According to PBE+D3(BJ), an atomically thin sheet of HfSeTe [No. 164] (N = 2 layers) has an E<sub>vac</sub> − E<sub>F</sub> of 4.75 eV.
According to WC, the (110) face of L21 CrCo<sub>2</sub>Al (slab thickness = 8.0 Å) (remark: doubtful) has an E<sub>vac</sub> − E<sub>F</sub> of 4.74 eV.
According to r²SCAN, the (0001) face of InC [No. 194] (slab thickness = 10.0 Å) has an E<sub>vac</sub> − E<sub>F</sub> of 4.27 eV.
At the r²SCAN level, the (100) surface of Ru2Cu3Al5 [C2/m] (18.2 Å film) shows an E<sub>vac</sub> − E<sub>F</sub> of 4.57 eV.
At the r2SCAN+rVV10 level, a sheet of CaSiTe3 [R3m] (2 layers) (remark: doubtful) shows an E<sub>vac</sub> − E<sub>F</sub> of 4.90 eV.
At the PBEsol+D3 level, a (111)-oriented slab of MgAg<sub>3</sub> (thickness ≈ 9 Å) shows an E<sub>vac</sub> − E<sub>F</sub> of 4.40 eV.
At the PW91 level, an atomically thin sheet of Zr<sub>3</sub>TaTe<sub>8</sub> [No. 10] (1L) shows an E<sub>vac</sub> − E<sub>F</sub> of 4.59 eV.
According to GGA-PBE, the (010) face of TiNbSi<sub>4</sub> [No. 38] (slab thickness = 3.6 Å) has an E<sub>vac</sub> − E<sub>F</sub> of 4.66 eV.
According to AM05, the (11-20) face of InCu<sub>2</sub>Sb [No. 187] (slab thickness = 10.5 Å) has an E<sub>vac</sub> − E<sub>F</sub> of 4.35 eV.
According to GGA-PBE, the (110) face of NbRu<sub>2</sub>Ti [No. 225] (slab thickness = 8.7 Å) has an E<sub>vac</sub> − E<sub>F</sub> of 4.45 eV.
According to GGA-PBE, a (100)-oriented slab of VO<sub>2</sub> (vanadium dioxide) (thickness ≈ 9 Å) has an E<sub>vac</sub> − E<sub>F</sub> of 5.74 eV.
At the GGA-PBE level, a (001)-oriented slab of NiSi (nickel monosilicide) (about 8 Å thick, with germanium in place of the outermost silicon) shows an E<sub>vac</sub> − E<sub>F</sub> of 4.52 eV.
According to r²SCAN, the (010) face of Nb<sub>4</sub>As<sub>3</sub>P [No. 8] (slab thickness = 5.1 Å) has an E<sub>vac</sub> − E<sub>F</sub> of 4.48 eV.
According to r²SCAN, a (001)-oriented slab of TiSi<sub>2</sub> (titanium disilicide) (about 8 Å thick, with hafnium in place of the outermost titanium) has an E<sub>vac</sub> − E<sub>F</sub> of 3.56 eV.
At the LDA level, Zn substituting for B in a sheet of BN (under +1.6% of biaxial strain in its plane, 1 in 16) (remark: doubtful) shows an E<sub>vac</sub> − E<sub>F</sub> of 6.04 eV.
According to WC, V<sub>Cl</sub><sup>0</sup> in a sheet of CdCl<sub>2</sub> (cadmium chloride) (36-atom supercell) (remark: doubtful: a missing or small moment may come from starting with too little spin, or none) has an E<sub>vac</sub> − E<sub>F</sub> of 5.29 eV.
At the GGA-PBEsol level, a (110) film of CdO (about 8 Å thick, with Mg for the outermost Cd) (remark: doubtful) shows an E<sub>vac</sub> − E<sub>F</sub> of 4.43 eV.
According to optB88-vdW, the (11-20) face of ZrWC<sub>2</sub> [No. 187] (slab thickness = 9.1 Å) has an E<sub>vac</sub> − E<sub>F</sub> of 3.69 eV.
According to GGA-PBE, a (100) film of Ta6C5Si (about 10 Å thick ({110} on the underlying cubic axes), with Nb for the outermost Ta) has an E<sub>vac</sub> − E<sub>F</sub> of 3.69 eV.
According to GGA-PBEsol, the (11-20) face of Ti<sub>2</sub>CN [No. 166] (slab thickness = 4.5 Å) has an E<sub>vac</sub> − E<sub>F</sub> of 3.87 eV.
At the HSE06 level, the (010) surface of PtPdTe4 [P21/c] (9.9 Å film) shows an E<sub>vac</sub> − E<sub>F</sub> of 4.68 eV.
At the GGA-PBEsol level, the (11-20) face of WC-type zirconium monotelluride (slab thickness = 3.8 Å) shows an E<sub>vac</sub> − E<sub>F</sub> of 4.25 eV.
At the LDA level, the (110) face of NbWCr<sub>2</sub>N<sub>2</sub> [No. 99] (slab thickness = 8.5 Å) (remark: doubtful) shows an E<sub>vac</sub> − E<sub>F</sub> of 4.30 eV.
In the lab, Sb (R-3m) shows a work function of 4.7 eV. At the LDA level, the (0001) surface of rhombohedral Sb [R-3m] (11.1 Å film) shows an E<sub>vac</sub> − E<sub>F</sub> of 4.64 eV.